Computed values

When cubic calcium dihydride (Fm-3m, #225) is calculated with PBEsol+D3, the ΔE (vs. Pnma phase) is 63.22 meV per atom.